Calculated properties

Hf (P63/mmc), slip by 1/3[1-100] on (0001), under 2% compressive biaxial strain in the plane by r2SCAN meta-GGA (remark: not checked against measurements; this method probably overstates the magnetism) → unstable stacking fault energy (relaxed only along the normal) 490 mJ/m², fraction of the slip at the energy's maximum (relaxed only along the normal) 0.67, greatest restoring stress (relaxed only along the normal) 6.33 GPa, fault energy after the whole slip (relaxed only along the normal) 331 mJ/m²
wurtzite GaN (P63mc), Nb on the Ga site, net charge +2 e by r2SCAN meta-GGA → Bader charge of N (mean over 4 atoms 1.9 Å from the defect's centre) -1.57 e, Bader charge of N (one atom 3.2 Å from the defect's centre) -1.62 e, Bader charge of Ga (mean over 3 atoms 3.2 Å from the defect's centre) 1.62 e, Bader charge of Ga (mean over 9 atoms 3.3 Å from the defect's centre) 1.62 e
alpha-Al2O3 (R-3c), vacancy–vacancy complex (V(O)–V(O)), most stable configuration of each charge state by r2SCAN meta-GGA (remark: not checked against measurements) → transition level above valence band (+1/0) 3.57 eV, pressure coefficient of the transition level's height above the valence band (+1/0) -13 meV/GPa, pressure coefficient of the transition level's depth below the conduction band (+1/0) 62 meV/GPa
wurtzite AlN (P63mc), interstitial H atom, total magnetic moment 1 μB for q = 0 and 0 μB for q = -1 by HISS (remark: one charge is never the lowest (negative U); such values missed their lab check) → relaxation energy (charge 0, from the geometry of charge -1) 1.36 eV, Huang Rhys factor (charge 0, from the geometry of charge -1) 20, effective phonon energy (charge 0, along the 0/-1 configuration coordinate) 64 meV, relaxation energy (charge -1, from the geometry of charge 0) 1.60 eV, Huang Rhys factor (charge -1, from the geometry of charge 0) 21, effective phonon energy (charge -1, along the 0/-1 configuration coordinate) 72 meV
amorphous SiO2 with 4.1 OH/nm², reaction O-H* + O-WF5* → (O)2WF4* + HF (later ligand exchange; following O-H* + WF6 → O-WF5* + HF; the grafted W is bonded to one O of the surface), 1.45 nm² surface cell by transition-state theory on RPBE//r²SCAN+rVV10 (remark: r2SCAN+rVV10 missed its lab check on barriers; one patch of a glass that a learned potential made) → log10 of the rate constant of crossing the barrier in s⁻¹ (100 °C) -8.3, log10 of the rate constant of crossing the barrier in s⁻¹ (200 °C) -4.3, log10 of the rate constant of crossing the barrier in s⁻¹ (300 °C) -1.7, log10 of the rate constant of crossing the barrier in s⁻¹ (400 °C) 0.1
polar orthorhombic Hf0.5Zr0.5O2 (space group 29) with a cation-site Ge fraction of 6.25%, (111) growth plane, +1% biaxial strain, disorder represented by a single quasi-random Hf15Zr15Ge2O64 supercell by r²SCAN+rVV10 (remark: not checked against measurements) → mean static permittivity (at fixed strain) 25.3, static permittivity normal to the film (at fixed strain) 25.4, mean optical permittivity 4.84, static permittivity along the long axis a (at fixed strain) 19.8, static permittivity along b (at fixed strain) 28.0, static permittivity along the polar axis c (at fixed strain) 28.2
CH4 on the bare In2O3(111) surface, bixbyite structure, molecular adsorbate, areal density 0.56 nm⁻² by RPBE-D3//r²SCAN+rVV10 → adsorption energy (negative if bound) -0.25 eV
the aqueous cleavage of the Si-O bond of Si(OSiH3)2(OH)-OSiH3 (a cluster model of SiO2) by H3PO4 with H3O⁺, 3 further explicit waters, etchant at 1 mol/L, its parts already together, associative path by r²SCAN-D4/SMD//B3LYP-D4 (remark: this method missed its lab check) → Gibbs energy of the reactant complex relative to the separated reactants (25 °C) 20.9 kJ/mol, Gibbs energy of the first transition state relative to the separated reactants (Si-O forms, 25 °C) 53.5 kJ/mol, Gibbs energy of the first intermediate relative to the separated reactants (adduct, 25 °C) 44.6 kJ/mol, Gibbs energy of the second transition state relative to the separated reactants (H transfer, 25 °C) 63.9 kJ/mol, Gibbs energy of the second intermediate relative to the separated reactants (adduct, 25 °C) 64.1 kJ/mol, Gibbs energy of the third intermediate relative to the separated reactants (adduct, 25 °C) 63.6 kJ/mol
gas-phase reaction RuCl4 → RuCl3 + Cl by r²SCAN-D4//PBE0-D3(BJ) (remark: not checked against measurements; a ground state's spin is unsure) → reaction enthalpy at 298 K 254.3 kJ/mol
HF adsorbed on graphite(0001), coverage 0.77 per nm², intact by RPA@PBEsol//r²SCAN+rVV10 (remark: not checked against measurements) → adsorption energy (negative if bound) -0.07 eV
Rh (Fm-3m), free-standing (100) nanofilm (thickness 3.04 nm), 16 monolayers by r2SCAN meta-GGA (remark: not checked against measurements) → excess energy over the bulk crystal (0 K) 0.147 eV/atom, excess energy per nominal surface area (0 K) 2.60 J/m²
gas-phase reaction AlCpI2 → AlCpI + I by optB88-vdW//PBE0-D3(BJ) (remark: not checked against measurements) → reaction enthalpy at 298 K 287.0 kJ/mol
(2×2) phase of fcc-site O on Ir(111) at 1/4 ML coverage, surface Ir atom (bonded to 9 Ir, and to Co of the adsorbate; 1.2 Å below the adsorbate-free surface's top heavy atom; one of 2 alike) beside intact adsorbed CoCp(CO)2, adsorbed at an areal density of 0.98/nm² by r²SCAN ΔSCF on r²SCAN+rVV10 geometries (remark: its lab check passed, but had no case like this; partly dissociated, with a bond stretched by over 18%; at best metastable, as a reacted form is lower; a bond of the surface opens) → core-level Ir 4f7/2 binding energy (from the Fermi level, calibrated to one measured line) 60.49 eV, core-level Ir 4f7/2 binding-energy shift (relative to the substrate's own line) -0.31 eV, initial-state part of the Ir 4f7/2 shift (relative to the substrate's own line) -0.32 eV, final-state (screening) part of the Ir 4f7/2 shift (relative to the substrate's own line) 0.01 eV
clean (110) surface of molybdenum, reaction GaMe3 → GaMe2* + Me* (GaMe3 = trimethylgallium) at a full inhibitor layer of butanethiol (bound by BuSH → C4H9S* + ½ H2; 5.9 per nm²), A = 1.54 nm², P = 10 Pa by transition-state theory on rev-vdW-DF2//r²SCAN+rVV10 (remark: not checked against measurements; a higher saddle may lie on the way; from a constrained structure, not a true saddle; the inhibitors move aside, over an unknown barrier; the top may be a constrained point on the way into the layer; with estimated vibrations) → log10 of the rate constant of the reaction from the adsorbed state in s⁻¹ (250 °C) -12.4
oxidative attack of H2O2 in water on the Si–Si bond of SiHF-Si at a (100)-type edge of the hydrogen-terminated Si10 cage model of silicon, with 3 extra water molecules treated explicitly, 1 mol L⁻¹ etchant, oxidation via a multistep mechanism by ωB97M-V/SMD//B3LYP-D4 (remark: this method missed its lab check; in ωB97M-V/SMD it lies below a neighboring minimum, so is no barrier from that side) → Gibbs energy of the first transition state relative to the separated reactants (Si-O forms and H transfer, 25 °C) 37.2 kJ/mol
Al3Os2 (I4/mmm), Al vacancy, Al 2a site by LAK + defect scattering theory (remark: not checked against measurements; spin-orbit coupling would change it) → residual resistivity in the dilute limit (averaged over directions) 40.6 μΩ cm per at.%